H_i near the SiO2/4H-SiC(1-100) interface (2.9 Å into the 4H-SiC from interface 1, bonded to 1 C + 1 Si at charge +1, bonded to 3 Si at charge -1) was studied in r²SCAN (remark: one site in one model; its depth differs with its charge; the same calculation in HSE06 missed its lab check), where its position of the +1/-1 charge transition level relative to the valence-band maximum of 4H-SiC equals 1.53 eV.